With DFT (r2SCAN), we obtain for the (1 0 0) facet of Y2C2Te [C2/m, no. 12] a surface energy of 0.7 J/m2.
With DFT (r2SCAN), we obtain for Ca6PtGa2 [P-62m, no. 189] (remark: the magnetic order is undecided) a largest atomic moment of 0.03 μB, a magnetisation of 0.03 T and a size of the spin polarisation at Fermi level of 32 %.
Calculations on NiPd2Al2Si [P212121, no. 19] with DFT (r2SCAN) yield a formation energy of -0.7 eV/atom.
With r²SCAN+rVV10, we obtain for BaLa5Te8 [I-4, no. 82] an elongation of the equilibrium shape of 1.01, a flatness of the equilibrium shape of 1, a mean surface energy of the equilibrium shape of 0.65 J/m², a formation energy of a 5 nm particle of -1.744 eV per atom and a sphericity of the equilibrium shape of 0.97.
With DFT (r2SCAN), we obtain for a neutral O-site vacancy in Lu3HfV4O12 [P21/m, no. 11] (O-rich) a formation energy of 5.9 eV.
Calculations on the (10-11) facet of CsTe2O6 [R-3m, no. 166] with DFT (r2SCAN) (remark: may be polar) yield a surface energy of 1.0 J/m2.
With DFT (r2SCAN), we obtain for Ag2Hg2SiS5 [P-4] a volume of 23 Å³/atom.
Calculations on Sc4Se3SCl4 [P21/m, no. 11] with r²SCAN+D4 yield a theoretical band gap of 1.8 eV.